Simulation summary

LuSBr (Pmmn), neutral Br-on-S antisite, 24-atom cell, from the pure elements by r²SCAN+rVV10 => formation enthalpy 1.72 eV
BaCa3Al8 (Cm), neutral Ca interstitial, 36-atom cell, from the pure elements by DFT (r2SCAN) => formation enthalpy 3.81 eV
MgScCo$_4$B$_4$ (P4/mmm, no. 123), neutral cobalt-on-boron antisite defect (Co$_{B}$) (site 2 of 2), 40-atom cell, from the pure elements by DFT (PBEsol) => formation enthalpy 2.32 eV
BaOsTeO6 (P312), neutral Li interstitial, 27-atom cell, from the pure elements by hybrid DFT (HSE06) (remark: doubtful: it includes the strain energy of another functional's geometry) => formation enthalpy -1.37 eV